First-principles data

When Mo [Im-3m] (in tension along [111], other stresses relaxed) is calculated with r2SCAN, the small-strain Young's modulus is 268 GPa. When the reaction Ta(NtBu)(NMe2)3 → C10H26N4Ta* + H* (by C-H scission; Ta(NtBu)(NMe2)3 = (tert-butylimido)tris(dimethylamido)tantalum) at a full inhibitor layer of (dimethylamino)trimethylsilane (bound by SiMe3(NMe2) → SiC5H14N* + ½ H2; 2.0 per nm²) on bare W(110) slab (1.48 nm² cell, gas at 10 Pa) is calculated with transition-state theory on rev-vdW-DF2//r²SCAN+rVV10 (remark: not checked against measurements; the inhibitors move aside, over an unknown barrier; with estimated vibrations), the Arrhenius activation energy Ea with the adsorbed state as initial state, T = 250 °C is 1.30 eV, the log k (base 10, k in s⁻¹) for the surface reaction from the adsorbed state at 250 °C is -3.4, the log10 of the backward rate constant (s⁻¹) at 250 °C is 2.8 and the log10 of the reaction probability at 250 °C is -18.1. When H_i close to the Si(001)–Si3N4 boundary (1.5 Å into the amorphous Si3N4 from interface 1, bonded to 1 N at charge +1, bonded to 1 Si at charge -1, Fermi level at the VBM of Si, against H2 molecules) is calculated with HSE06 (remark: one site in one model; not checked against measurements), the defect formation energy in charge state +1 is -0.39 eV and the defect formation energy in charge state -1 is 1.45 eV. When the band of the symmetric C-H stretch of CH2 bonded to two C (mixed with the symmetric C-H stretch of CH2 bonded to C and Si; one mode per cell) at the reacting site after the step Si-H* + Si(nPr)(OMe)3 → Si-Si(nPr)(OMe)2* + MeOH on H-terminated Si(100)-(2×1) (one H per dimer atom) (1.2 nm² cell) is calculated with PBEsol (remark: the product may have lower forms), the harmonic normal-mode frequency is 2899 cm⁻¹. When the reaction RuH2(PF3)4(g) + 4 O3(g) → Ru(s) + 4 POF3(g) + H2(g) + 4 O2(g) is calculated with ωB97M(2) with measured sublimation enthalpies (remark: the same calculation in ωB97M-V missed its lab check), the reaction enthalpy at 298 K is -16.68 eV. When the second transition state in the aqueous cleavage of the Si-B bond of Si(OH)3-BH3⁻ (a cluster model of boron-doped silicon) by HF2⁻ (3 further explicit waters, etchant at 1 mol/L, direct path with no adduct; at this point: Si-F forms and Si-B breaks) is calculated with ωB97M-V/SMD//B3LYP-D4 (remark: continuum solvation is poor at so high a charge), the Wiberg bond index (WBI) for the Si-B bond to the departing group is 0.20, the IAO partial charge of the central Si is 1.87 e, the IAO-derived partial atomic charge on the B being displaced is -0.30 e and the WBI(Si–F, forming) is 0.14. We ran PBEsol on HSE06 geometries on a Si dangling bond (backed by three Si, a centre of the Pb family) (charge 0; spin moment 1 μB; 1.0 Å into the Si from the interface; nearest its centre are Si at 0.0 Å, Si at 2.3 Å and Si at 2.3 Å) in a stack of SiO2 on (110) silicon (remark: atoms' shifts narrowly missed their lab check; one small model of the interface) and found that its initial-state O 1s BE with the defect minus that without it, for one atom 3.9 Å from the defect center is 0.00 eV, its defect-induced ΔEB(O 1s) (initial state, averaged over 2 atoms 4.1 Å from the defect center) is 0.00 eV and its initial-state O 1s BE with the defect minus that without it, for one atom 4.2 Å from the defect center is 0.00 eV. We ran r²SCAN (VASP) on C on P's site at the coherent twin boundary on (111) in InP [F-43m] (a rotation twin, charge -1) and found that its Bader charge on C at the site closest to the fault plane is -1.2 e, its distance from C on the site closest to the fault plane to its nearest In neighbor is 2.242 Å, its off-site shift Δr(C) at the site closest to the fault is 0.00 Å, its Q_Bader(C), far from the fault is -1.2 e, its minimum C–In distance far from the fault plane is 2.242 Å and its distance of the C atom from its ideal site in the bulk-like region far from the fault is 0.00 Å. We ran HSE06 on hexagonal HfBe2 [P6/mmm] (r2SCAN structure) (remark: the lattice has imaginary phonons at 295 K in one or more functionals) and found that its Sharvin conductance per unit area through the (0001) plane is 0.894 ×10¹⁵ S/m², its Sharvin conductance per unit area through the (10-10) plane is 0.743 ×10¹⁵ S/m², its Sharvin conductance per unit area through the (11-20) plane is 0.757 ×10¹⁵ S/m² and its Sharvin conductance per unit area through the (10-11) plane is 0.875 ×10¹⁵ S/m². When an O atom (bonded to 1 In and 2 Ga; to 1 In, 2 Ga and 1 Zn without the defect; 3.84 Å from the defect) at interstitial H (charge -1; as a hydroxyl; nearest metals Ga at 2.5 Å, In at 2.5 Å, Ga at 2.6 Å, Ga at 3.0 Å and Ga at 3.0 Å) in non-crystalline In–Ga–Zn oxide with [In]:[Ga]:[Zn] = 2:3:1 is calculated with LAK on r²SCAN geometries (remark: such values missed their lab check; a learned potential made the glass; it may ionize in a larger cell; metals trap two of the electrons, and in HSE06 such forms are almost never as stable as charge +1), the ¹⁷O quadrupole coupling constant (C_Q) is 4.06 MHz. When a Ga atom (bonded to 5 O; 3.06 Å from the defect) at interstitial H (charge +1; as a hydroxyl; nearest metals Ga at 2.5 Å, Ga at 2.7 Å, Ga at 2.8 Å, Ga at 2.8 Å and Ga at 2.8 Å) in amorphous Ga2O3 is calculated with r2SCAN (remark: such values missed their lab check; a learned potential made the glass; the sign means little, as η is near 1), the ⁷¹Ga quadrupole coupling constant (C_Q) is 10.8 MHz and the electric-field-gradient (EFG) asymmetry η is 0.95. We ran r²SCAN+rVV10 on polar orthorhombic (Pca21) HfO2 with Al on 6.25% of the cation sites and Ta on 6.25% of the cation sites ((001) film at 0% biaxial strain, one quasi-random Hf28Al2Ta2O64 cell) and found that its average Bader charge of Al is 2.60 e, its average Bader charge of Hf is 2.73 e, its average Bader charge of Ta is 3.04 e and its average Bader charge of O is -1.37 e. When thermally activated ALD of NiSi on Ni/Si-terminated NiSi(111) with Ni[MeC(NMe)2]2 in the first half-cycle and Si3H8 in the second (doses: 10 Pa for 2 s then 100 Pa for 10 s, with 5 s purges, Me-amd: N,N'-dimethylacetamidinate) is calculated with a mean-field microkinetic model on optB88-vdW//rev-vdW-DF2 (worse than guessing on published processes) (remark: this model missed its lab check; growth from the precursor alone may be false; the precursor already loosens a ligand as it lands; the model has no sink for the precursor's carbon, so any that stays limits growth; saturation is unsure, as dense layers rebuild the surface; unlimited, CVD-like growth from an endless supply of gas, off the film's composition, with solid C favoured; the amount may depend on the film's assumed reach), the net Ni GPC at 300 °C is 50 atoms/nm² and the net Si GPC at 300 °C is 99 atoms/nm². We ran r2SCAN on oxygen trapped by the nickel vacancy in cubic Ni3Al [Pm-3m] (O next to 4 Ni) (remark: not checked against measurements; run without spin, though r2SCAN would give the crystal moments) and found that its Eb of interstitial O to the vacancy (no ZPE, Eb > 0 for attraction) is 1.24 eV and its interstitial O–vacancy binding energy including zero-point energy (positive = attractive) is 1.26 eV. We ran HISS on interstitial-type O defect near the boundary of non-crystalline Al2O3 on non-crystalline InGaZn4O7 (2.5 Å into the amorphous InGaZn4O7 from interface 2, bonded to 3 In at charge 0, bonded to 3 In at charge -2) (remark: one site in one model; shallow levels aren't counted; includes a wider rearrangement of the stack; the defect moves or rebonds away from this site) and found that its stable charge state at the a-InGaZn4O7 VBM is 0.00 e and its q at EF = E_CBM of amorphous InGaZn4O7 is -2 e. We ran HSE06 on tetragonal CaZn2Ge2 [I4/mmm] (r2SCAN structure) and found that its resistivity–mean free path product for transport along a, constant-λ approximation is 23.7 ×10⁻¹⁶ Ω m², its ρ₀λ product along c (constant mean free path approximation) is 29.1 ×10⁻¹⁶ Ω m² and its product of bulk resistivity and electron mean free path ρ0λ (constant λ, conductivity averaged over directions) is 25.3 ×10⁻¹⁶ Ω m².